Computed values

Li3Ca2PN4 (P21), gap: HSE06, wavelength: 589, thickness: 500; r2SCAN with independent particles and HSE06's gap, where absorption reaches 1 per μm (remark: by direct transitions alone, 0.07 eV above the indirect gap); absorption onset (α = 1 μm⁻¹): 3.83 eV
Ti11Ca12H2O33 (P1), gap: HSE06, wavelength: 589, thickness: 500; r2SCAN+U with independent particles and HSE06's gap, where absorption reaches 1 per μm (remark: by direct transitions alone, 0.65 eV above the indirect gap); absorption onset (α = 1 μm⁻¹): 3.90 eV
HgC12F23 (P-1), gap: HSE06, wavelength: 589, thickness: 500; r2SCAN with independent particles and HSE06's gap, where absorption reaches 1 per μm (remark: by direct transitions alone, 0.04 eV above the indirect gap); absorption onset (α = 1 μm⁻¹): 5.43 eV
W8Nb8GaInCs6O48 (P1), gap: HSE06, wavelength: 589, thickness: 500; r2SCAN+U with independent particles and HSE06's gap, where absorption reaches 1 per μm (remark: by direct transitions alone, 0.07 eV above the indirect gap); absorption onset (α = 1 μm⁻¹): 3.47 eV
NaCa6GdF16 (P-6m2), gap: HSE06, wavelength: 589, thickness: 500; r2SCAN with independent particles and HSE06's gap, where absorption reaches 1 per μm (remark: 0.33 eV above the gap); absorption onset (α = 1 μm⁻¹): 8.58 eV